First-principles data

MoO2F2/(CH3)2NNH2 thermal ALD process for Mo on Mo(110), doses: 10 Pa for 2 s then 100 Pa for 10 s, with 5 s purges
functional: a mean-field microkinetic model on optB88-vdW//rev-vdW-DF2 (worse than guessing on published processes)
remark: this model missed its lab check; saturation is unsure, as dense layers rebuild the surface; no growth of Mo; that may be false, as this functional puts deposition too far uphill
net Mo growth per cycle (100 °C): 0.00 atoms/nm²